First-principles data

We ran r²SCAN on Cr at an interstitial site in cubic carbon (C) (space group Fd-3m) (remark: this charge state isn't settled) and found that its d_min(Cr–C), q = -2 is 1.75 angstrom.
We ran DD-RSH-CAM on substitutional Cr on the Si site in 4H-silicon carbide (substitutional site 2b, coordination number 4 with C ligands, mean bond length at the site 1.89 Å) and found that its d_min(Cr–C), q = 0 is 1.94 angstrom, its chromium displacement from the lattice site in the 0 charge state is 0.01 angstrom, its d_min(Cr–C), q = -1 is 2.01 angstrom, its chromium displacement from the lattice site in the -1 charge state is 0.04 angstrom, its d_min(Cr–C), q = -2 is 2.04 angstrom and its chromium displacement from the lattice site in the -2 charge state is 0.03 angstrom.